DFT results

According to r²SCAN+U+rVV10, MgMnCl6 in C2 has a field gradient Vzz (Mg) of 0.31 ×10²¹ V/m², a field gradient's asymmetry (Mg) of 0.41, a quadrupole coupling size (Mg) of 1.51 MHz, a highest NQR line (Mg) of 0.439 MHz, a field gradient Vzz (Mn) of -0.47 ×10²¹ V/m² and a field gradient's asymmetry (Mn) of 0.24.
According to r2SCAN meta-GGA, Ta<sub>2</sub>Cr<sub>2</sub>CoNi in Amm2 has an electrons per atom (filled shells, Ni 3d) of 8.7 and a band centre from the Fermi level (filled shells, Ni 3d) of -2.53 eV.